Computed values

formula  symmetry  case  functional  remark  substitution energy [eV]
RuAl2  Fddd  Bi substituting for Al, 1 in 16  r2SCAN+SOC  -  4.52
ordered GeSe0.25Te0.75  Cm  substitutional Br on the Se site, 1/4 substitution  DFT (PBEsol)  -  0.39
Ga2AlN2P  P3m1  substitutional Fe on the Ga site (next to 4 N), 1/8 substitution  MACE-MPA-0 (machine-learned potential)  -  1.75
Al4Zr2C5  R-3m  substitutional B on the C site (next to 5 Al), 1/15 substitution  DFT (PBEsol)  -  2.13
zinc-blende boron phosphide  F-43m  substitutional Fe on the B site, 1/27 substitution  DFT (PBEsol)  -  2.59
ordered Hg0.25Zn0.75Se0.25Te0.75  Amm2  substitutional In on the Zn site (next to 1 Se and 3 Te), 1/12 substitution  AM05  doubtful: it includes the strain energy of another functional's geometry  0.78
wurtzite indium arsenide  -  substitutional Ag on the In site, 1/18 substitution  r2SCAN+D3(BJ)-ATM  doubtful  2.21
MgBeSi2As4  I-4  substitutional In on the Si site (site 2 of 2), 1/10 substitution  vdW-DF-cx  doubtful: it includes the strain energy of another functional's geometry  0.37
Cr3Au5  Cmmm  substitutional Mn on the Cr site (next to 8 Au and 4 Cr), 1/12 substitution  HSE06 hybrid DFT  not the ground state; doubtful: it includes the strain energy of another functional's geometry  -0.66
TlCu2BiCl6  R-3  substitutional Sn on the Bi site, 1/4 substitution  r2SCAN meta-GGA  -  0.32
ordered Si0.5Ge0.25Sn0.25  R-3m  substitutional Sb on the Si site (next to 3 Ge and 1 Sn), 1/16 substitution  optB88-vdW  doubtful: it includes the strain energy of another functional's geometry  0.43
gamma-trititanium pentoxide  -  substitutional Cr on the Ti site (site 2 of 2), 1/12 substitution  HSE06 hybrid DFT  doubtful: it includes the strain energy of another functional's geometry  -0.35
MgNbIrNi  F-43m  substitutional Ru on the Ir site, 1/8 substitution  DFT (PBEsol)  -  0.65
stannite-type silver zinc tin sulfide  -  substitutional Nb on the Ag site, 1/10 substitution  HSE06 hybrid DFT  doubtful  1.35
chalcopyrite silver indium telluride  -  substitutional Bi on the In site, 1/10 substitution  HSE06 hybrid DFT  -  1.31
NbAu2  P6/mmm  substitutional Pd on the Nb site, 1/9 substitution  MACE-MPA-0 (machine-learned potential)  -  1.06